| compound | symmetry | theory | result |
|---|---|---|---|
| Pt₂MnAl | P4/mmm | r2SCAN meta-GGA | electron occupation of the 5d subshell per platinum atom 9.1; barycentre of the filled part of the Pt 5d band referenced to the Fermi energy -4.38 eV; electron occupation of the 3d subshell per manganese atom 5.5; barycentre of the filled part of the Mn 3d band referenced to the Fermi energy -3.63 eV; electron occupation of the 3p subshell per aluminum atom 2.3; barycentre of the filled part of the Al 3p band referenced to the Fermi energy -5.36 eV |
| TlTaTeO₆ | P312 | r2SCAN meta-GGA | electron occupation of the 5s subshell per tellurium atom 0.7; centroid of the occupied Te 5s PDOS (E_VBM = 0) -9.96 eV; electron occupation of the 5p subshell per tellurium atom 1.2; centroid of the occupied Te 5p PDOS (E_VBM = 0) -6.09 eV; electron occupation of the 2p subshell per oxygen atom 4.9; centroid of the occupied O 2p PDOS (E_VBM = 0) -3.12 eV |
| CaCu₃Sn₄O₁₂ | Im3̄ | r2SCAN meta-GGA | electron occupation of the 3d subshell per copper atom 9.2; centroid of the occupied Cu 3d PDOS (E_VBM = 0) -2.04 eV; electron occupation of the 5s subshell per tin atom 0.6; centroid of the occupied Sn 5s PDOS (E_VBM = 0) -7.39 eV; electron occupation of the 5p subshell per tin atom 0.9; centroid of the occupied Sn 5p PDOS (E_VBM = 0) -4.82 eV |
| ordered Hf₀.₅Zr₀.₅In | Cmmm | r2SCAN meta-GGA | electron occupation of the 5d subshell per hafnium atom 3.1; barycentre of the filled part of the Hf 5d band referenced to the Fermi energy -1.76 eV; electron occupation of the 4d subshell per zirconium atom 3.2; barycentre of the filled part of the Zr 4d band referenced to the Fermi energy -1.60 eV; electron occupation of the 5s subshell per indium atom 1.0; barycentre of the filled part of the In 5s band referenced to the Fermi energy -6.28 eV |
| RbPbBi | Imm2 | r2SCAN+rVV10 | electron occupation of the 6s subshell per bismuth atom 1.8; barycentre of the filled part of the Bi 6s band referenced to the Fermi energy -10.53 eV; electron occupation of the 6p subshell per bismuth atom 3.5; barycentre of the filled part of the Bi 6p band referenced to the Fermi energy -2.04 eV |
| Ta₆W₅Ge | Immm | r2SCAN meta-GGA | electron occupation of the 5d subshell per tantalum atom 4.0; barycentre of the filled part of the Ta 5d band referenced to the Fermi energy -2.31 eV; electron occupation of the 5d subshell per tungsten atom 5.0; barycentre of the filled part of the W 5d band referenced to the Fermi energy -2.13 eV; electron occupation of the 4s subshell per germanium atom 1.3; barycentre of the filled part of the Ge 4s band referenced to the Fermi energy -9.66 eV |
| glaserite-type Rb₃Lu(PO₄)₂ | - | r2SCAN meta-GGA | electron occupation of the 3p subshell per phosphorus atom 1.1; centroid of the occupied P 3p PDOS (E_VBM = 0) -4.74 eV; electron occupation of the 2p subshell per oxygen atom 5.1; centroid of the occupied O 2p PDOS (E_VBM = 0) -2.44 eV |
| SrAgGe₂O₆ | C2/c | r2SCAN meta-GGA | electron occupation of the 4d subshell per silver atom 9.4; centroid of the occupied Ag 4d PDOS (E_VBM = 0) -2.79 eV; electron occupation of the 4s subshell per germanium atom 0.5; centroid of the occupied Ge 4s PDOS (E_VBM = 0) -7.54 eV; electron occupation of the 4p subshell per germanium atom 1.0; centroid of the occupied Ge 4p PDOS (E_VBM = 0) -4.29 eV |
| Ca5Al3 | I4/mcm | r2SCAN meta-GGA | electron occupation of the 3p subshell per aluminum atom 3.3; barycentre of the filled part of the Al 3p band referenced to the Fermi energy -1.15 eV |
| Hf₂NbRh₅ | Pbam | r2SCAN meta-GGA | electron occupation of the 5d subshell per hafnium atom 2.8; barycentre of the filled part of the Hf 5d band referenced to the Fermi energy -3.29 eV; electron occupation of the 4d subshell per niobium atom 3.9; barycentre of the filled part of the Nb 4d band referenced to the Fermi energy -3.55 eV; electron occupation of the 4d subshell per rhodium atom 8.3; barycentre of the filled part of the Rh 4d band referenced to the Fermi energy -3.08 eV |
| SrCa₂Cu | P4/mmm | r2SCAN meta-GGA | electron occupation of the 3d subshell per copper atom 9.9; barycentre of the filled part of the Cu 3d band referenced to the Fermi energy -2.75 eV |
| Sc₂Zn₂Ga | Cmmm | r2SCAN meta-GGA | electron occupation of the 3d subshell per scandium atom 2.1; barycentre of the filled part of the Sc 3d band referenced to the Fermi energy -1.65 eV; electron occupation of the 3d subshell per zinc atom 9.9; barycentre of the filled part of the Zn 3d band referenced to the Fermi energy -7.46 eV; electron occupation of the 4s subshell per gallium atom 1.3; barycentre of the filled part of the Ga 4s band referenced to the Fermi energy -6.47 eV |